DFT results

- PbThTeO6 (space group P212121): PBEsol bulk modulus B0 119 GPa
- beryllium tungstate (space group I41/amd): r2SCAN+U bulk modulus B0 285 GPa
- lithium calcium phosphate (space group P63): r²SCAN bulk modulus B0 78 GPa
- Fe3GaSn2 (space group P6/mmm): r²SCAN bulk modulus B0 107 GPa